DFT results

Calculations on Sn on Si's site next to a vacancy of O in alpha-quartz SiO2 in P3221 (charge -1, spin 1/2, about C1 symmetry, nucleus: O with 2 Si at 1.61 to 1.63 Å, 3.76 Å from the atom with the most spin) with r2SCAN on HSE06 geometries yield a CQ(¹⁷O) of -4.50 MHz and a Voronoi spin population of the atom of 0.059 electrons.
Calculations on C on O's site next to Si on Hf's site in monoclinic HfO2 in P21/c (charge +1, spin 1/2, on the O site with 4 Hf at a mean 2.20 Å, about C1 symmetry, nucleus: O with 1 C at 1.44 Å and 3 Hf at 2.12 to 2.37 Å, 1.44 Å from the atom with the most spin) with r2SCAN on HSE06 geometries (remark: this charge is never the stable one) yield a CQ(¹⁷O) of -7.33 MHz and a Voronoi spin population of the atom of 0.109 electrons.